| Compound | Symmetry | Functional | Heat of formation [eV atom⁻¹] |
|---|---|---|---|
| magnesium disulfate | No. 1 | DFT-HSE06 | -1.67 |